Simulation summary

Compound & Space group & System & Method & Result & expt. \\
\hline
Hf3S & R-3c & on the lattice of Ti3S & HSE06 & lowest optical phonon at the zone centre (negative if imaginary) 38.93 cm⁻¹ & - \\
Ir$_{2}$RuW & I4/mmm, No. 139 & - & HSE06 & density of states within about 0.2 eV of the Fermi level 0.469 states/eV per atom; mean Fermi velocity 5.412 10⁵ m/s & - \\
Pt$_{2}$SrBaGe$_{6}$ & Amm2, No. 38 & -1.5% uniaxial strain along [001] & r²SCAN & lowest optical phonon at the zone centre (negative if imaginary) 82.06 cm⁻¹ & - \\
Au$_{4}$Ti & I4/m, No. 87 & - & HSE06 & volume 16.9 Å³ per atom & - \\
arsenopyrite iron arsenide sulfide & - & - & TASK & calculated smallest direct gap 1.004 eV & band gap = 0.78 eV \\
Sn$_{3}$TaS$_{5}$Te$_{3}$ & Pm, No. 6 & - & rVV10 & bulk modulus 28 GPa & - \\
Ta$_{2}$MgS$_{6}$ & C2/m, No. 12 & - & B1WC & calculated band gap 2.42 eV & - \\
Cu2TiSe3 & C2/m & - & PBEsol & bulk modulus 59 GPa & - \\
TaHfMoS6 & P3m1 & - & r²SCAN+D3(BJ) & elastic constant C33 47.05 GPa; elastic constant C44 11.05 GPa; Poisson's ratio (Hill average) 0.257 & - \\
MgCdZnS3 & Cm & - & PBEsol & lowest optical phonon at the zone centre (negative if imaginary) 64.28 cm⁻¹; mean electronic relative permittivity 5.404; mean lattice thermal conductivity at 300 K 9.501 W/(m K); mean lattice thermal conductivity at 300 K with a single isotope of each element 9.767 W/(m K); long-wavelength refractive index (mean over directions) 2.325 & - \\
Ru$_{2}$BaBGe$_{2}$ & P4/mmm, No. 123 & - & PBEsol & lowest optical phonon at the zone centre (negative if imaginary) -95.74 cm⁻¹ & - \\
Sc2NbSi2 & P4/mbm & - & HSE12 & volume 17.9 Å³ per atom & - \\